Calculated properties

Within r²SCAN, from the optical spectrum, Mg₅Ga₃ (No. 140) is found to have an intraband plasma energy ħω_p of 5.35 eV. BaMgTa₂O₆ (No. 146) (wavelength: 633, thickness: 200) was studied in PBEsol, from the optical spectrum, where its intraband plasma energy ħω_p equals 3.26 eV. Within PBEsol, from the optical spectrum, BaTaO₃ (No. 221) (wavelength: 633, thickness: 200) is found to have an intraband plasma energy ħω_p of 4.95 eV. Within r²SCAN+rVV10, from the optical spectrum, Sn4As3 (R-3m) is found to have an intraband plasma energy ħω_p of 5.18 eV. Within PBEsol, from the optical spectrum, SrPt2Al2 (I4/mmm) (wavelength: 633, thickness: 10) is found to have an intraband plasma energy ħω_p of 5.90 eV. LiYAu₂ (No. 225) was studied in r²SCAN, from the optical spectrum, where its intraband plasma energy ħω_p equals 6.47 eV. MgNb₂Si₂ (No. 127) (wavelength: 633, thickness: 10) was studied in PBEsol, from the optical spectrum, where its intraband plasma energy ħω_p equals 3.47 eV. Within r²SCAN, from the optical spectrum, SrCaCu₄As₄ (No. 99) is found to have an intraband plasma energy ħω_p of 4.61 eV. Within r²SCAN, from the optical spectrum, BaCuAu (No. 194) (wavelength: 633, thickness: 10) is found to have an intraband plasma energy ħω_p of 4.07 eV. Na₂TaWO₆ (No. 123) was studied in r²SCAN+rVV10, from the optical spectrum, where its intraband plasma energy ħω_p equals 3.93 eV. Within r²SCAN+rVV10, from the optical spectrum, ThGeSe (No. 139) (wavelength: 633, thickness: 10) is found to have an intraband plasma energy ħω_p of 3.54 eV. Within r²SCAN, from the optical spectrum, MgCuAl (No. 62) (wavelength: 633, thickness: 10) is found to have an intraband plasma energy ħω_p of 6.05 eV. Within r²SCAN, from the optical spectrum, NaSn₂As₂ (No. 166) is found to have an intraband plasma energy ħω_p of 2.66 eV. RbPt₂B (No. 123) (wavelength: 633, thickness: 10) was studied in PBEsol, from the optical spectrum, where its intraband plasma energy ħω_p equals 3.03 eV. TaO₂ (No. 141) was studied in r²SCAN+rVV10, from the optical spectrum, where its intraband plasma energy ħω_p equals 5.39 eV. PtGaAl (No. 216) (wavelength: 532, thickness: 10) was studied in PBE, from the optical spectrum, where its intraband plasma energy ħω_p equals 8.00 eV. AgTi₃S₆ (No. 148) was studied in r²SCAN+rVV10, from the optical spectrum, where its intraband plasma energy ħω_p equals 2.31 eV. Zr₄P₃Te (No. 194) was studied in r²SCAN, from the optical spectrum, where its intraband plasma energy ħω_p equals 3.14 eV. α-PdBi₂ was studied in r²SCAN+rVV10, from the optical spectrum, where its intraband plasma energy ħω_p equals 4.99 eV. Ta₂BS₂ (No. 164) (wavelength: 633, thickness: 10) was studied in r²SCAN, from the optical spectrum, where its intraband plasma energy ħω_p equals 4.13 eV. Li₁₅Cu₈Al₆ (No. 166) was studied in r²SCAN, from the optical spectrum, where its intraband plasma energy ħω_p equals 5.77 eV. Within r²SCAN+rVV10, from the optical spectrum, RbYI₃ (No. 176) is found to have an intraband plasma energy ħω_p of 2.01 eV. Within r²SCAN, from the optical spectrum, SrSnBi2 (P4/mmm) is found to have an intraband plasma energy ħω_p of 6.79 eV. Within r²SCAN+rVV10, from the optical spectrum, Cs₄Te₂Cl₃ (No. 123) is found to have an intraband plasma energy ħω_p of 3.94 eV.